Crystal & Space group & Functional & Result \\
\hline
Mg2NbIr3 & No. 65 & DFT (r2SCAN) & N(E_F) including spin-orbit coupling 0.20 per eV per atom; cohesive energy per atom with spin-orbit coupling (SOC) 5.39 eV atom⁻¹ \\
NiRhSn4 & No. 123 & DFT (r2SCAN) & absorption cross section per particle volume (C_abs/V) for a small sphere immersed in water, 400 to 700 nm 15 μm²/μm³; absorption cross section per particle volume (C_abs/V) for a small sphere immersed in water, 700 to 1350 nm 6.0 μm²/μm³ \\
ZrNiIrSn & No. 216 & DFT (r2SCAN) & N(E_F) including spin-orbit coupling 0.74 per eV per atom \\
BaGaAl3 & I4mm & DFT (r2SCAN) & resistivity–mean free path product along the worst axis 58.0 ×10⁻¹⁶ Ω m² \\